LAK on r2SCAN geometries run on amorphous InGaZnO4 of low density (5.24 g/cm³), Zn atom (bonded to 4 O at 1.89 to 2.27 Å), defect-free, quenched sample 7 (remark: such values missed their lab check; a learned potential made the glass) finished: quadrupole coupling C_Q of ⁶⁷Zn = 36.8 MHz